{"compound": "Ga4InAg4", "space_group": "P4_2/nmc", "method": "r2SCAN meta-GGA", "permittivity at 633 nm (ε1)": -20, "permittivity at 633 nm (ε2)": 26}
{"compound": "LaNiPdSnAs", "space_group": "P4/nmm", "method": "r2SCAN meta-GGA", "permittivity at 633 nm (ε1)": -3.2, "permittivity at 633 nm (ε2)": 15}
{"compound": "ZnPtIrSc", "space_group": "Pmmm", "method": "r2SCAN meta-GGA", "permittivity at 633 nm (ε1)": -1.2, "permittivity at 633 nm (ε2)": 27}
{"compound": "AuPd2Mg3Y3", "space_group": "P-62m", "method": "r2SCAN meta-GGA", "permittivity at 633 nm (ε1)": -8.4, "permittivity at 633 nm (ε2)": 16}
{"compound": "Ga3RhMg3", "space_group": "C2/m", "method": "r2SCAN meta-GGA", "permittivity at 633 nm (ε1)": -8.4, "permittivity at 633 nm (ε2)": 18}
{"compound": "Fe4SrP12 skutterudite", "method": "r2SCAN meta-GGA", "permittivity at 633 nm (ε1)": 19, "permittivity at 633 nm (ε2)": 4.5}
{"compound": "RhCa3Ge3", "space_group": "Cmcm", "method": "r2SCAN meta-GGA", "permittivity at 633 nm (ε1)": 3.3, "permittivity at 633 nm (ε2)": 21}
{"compound": "MgIn2Bi2", "space_group": "Cm", "method": "r²SCAN+rVV10", "permittivity at 633 nm (ε1)": -1.4, "permittivity at 633 nm (ε2)": 35}
{"compound": "HfFeNi4", "space_group": "F-43m", "method": "r2SCAN meta-GGA", "permittivity at 633 nm (ε1)": -14, "permittivity at 633 nm (ε2)": 24}
{"compound": "Ga3Ir2Rh", "space_group": "P4/mmm", "method": "r2SCAN meta-GGA", "permittivity at 633 nm (ε1)": 3.3, "permittivity at 633 nm (ε2)": 16}
{"compound": "Pd4NbMg3", "space_group": "P4/mmm", "method": "r2SCAN meta-GGA", "permittivity at 633 nm (ε1)": -7.2, "permittivity at 633 nm (ε2)": 15}
{"compound": "Sn3AuCa2", "space_group": "Fmmm", "method": "r2SCAN meta-GGA", "permittivity at 633 nm (ε1)": 8.7, "permittivity at 633 nm (ε2)": 27}
{"compound": "PdZrHf", "space_group": "P4/nmm", "method": "r2SCAN meta-GGA", "permittivity at 633 nm (ε1)": -5.3, "permittivity at 633 nm (ε2)": 30}
{"compound": "Pt2MgSi2", "space_group": "C2/m", "method": "r2SCAN meta-GGA", "permittivity at 633 nm (ε1)": 4.1, "permittivity at 633 nm (ε2)": 15}
{"compound": "FePdPtAg", "space_group": "P4mm", "method": "r2SCAN meta-GGA", "permittivity at 633 nm (ε1)": -5.1, "permittivity at 633 nm (ε2)": 22}
{"compound": "BaMg2Ga6", "space_group": "Immm", "method": "r2SCAN meta-GGA", "permittivity at 633 nm (ε1)": -0.88, "permittivity at 633 nm (ε2)": 33}
{"compound": "AuNb5Ta4", "space_group": "P4/mmm", "method": "r2SCAN meta-GGA", "permittivity at 633 nm (ε1)": -8.1, "permittivity at 633 nm (ε2)": 18}
{"compound": "Pd4Y3Ca3", "space_group": "Amm2", "method": "r2SCAN meta-GGA", "permittivity at 633 nm (ε1)": -5.3, "permittivity at 633 nm (ε2)": 13}
{"compound": "Sn2KI6", "space_group": "C2/m", "method": "r²SCAN+rVV10", "permittivity at 633 nm (ε1)": 3.3, "permittivity at 633 nm (ε2)": 0.97}
{"compound": "Sr3Al4Ge2", "space_group": "P-62m", "method": "r2SCAN meta-GGA", "permittivity at 633 nm (ε1)": 0.66, "permittivity at 633 nm (ε2)": 23}
{"compound": "Ga2Al", "space_group": "C2/m", "method": "r2SCAN meta-GGA", "permittivity at 633 nm (ε1)": -42, "permittivity at 633 nm (ε2)": 30}
{"compound": "Th2IrAs2", "space_group": "P63/mmc", "method": "r2SCAN meta-GGA", "permittivity at 633 nm (ε1)": 5.4, "permittivity at 633 nm (ε2)": 16}
{"compound": "Zn2Cu5Mg", "space_group": "P4/mmm", "method": "r2SCAN meta-GGA", "permittivity at 633 nm (ε1)": -14, "permittivity at 633 nm (ε2)": 2.3}
{"compound": "RhTiSi", "space_group": "Pnma", "method": "r2SCAN meta-GGA", "permittivity at 633 nm (ε1)": 2.5, "permittivity at 633 nm (ε2)": 26}
{"compound": "Fe2B7", "space_group": "Pbam", "method": "r2SCAN meta-GGA", "permittivity at 633 nm (ε1)": 7.7, "permittivity at 633 nm (ε2)": 19}
{"compound": "SrMg6Ag4", "space_group": "P-6m2", "method": "r2SCAN meta-GGA", "permittivity at 633 nm (ε1)": -17, "permittivity at 633 nm (ε2)": 7.2}
{"compound": "Sn2CaSb", "space_group": "P4/mmm", "method": "r²SCAN+rVV10", "permittivity at 633 nm (ε1)": -25, "permittivity at 633 nm (ε2)": 21}
{"compound": "Ag2Cu4Y3", "space_group": "C2/m", "method": "r2SCAN meta-GGA", "permittivity at 633 nm (ε1)": -12, "permittivity at 633 nm (ε2)": 9.1}
{"compound": "Ba2Pd2Bi", "space_group": "C2/c", "method": "r²SCAN+rVV10", "permittivity at 633 nm (ε1)": 3.5, "permittivity at 633 nm (ε2)": 13}
{"compound": "Rh4Ni2Zr2B", "space_group": "I4/mmm", "method": "r2SCAN meta-GGA", "permittivity at 633 nm (ε1)": 12, "permittivity at 633 nm (ε2)": 28}
{"compound": "Rh6Mg5Te", "space_group": "Cmmm", "method": "r2SCAN meta-GGA", "permittivity at 633 nm (ε1)": -2.4, "permittivity at 633 nm (ε2)": 20}
{"compound": "TaHf3N2", "space_group": "Cmcm", "method": "r2SCAN meta-GGA", "permittivity at 633 nm (ε1)": 3.4, "permittivity at 633 nm (ε2)": 14}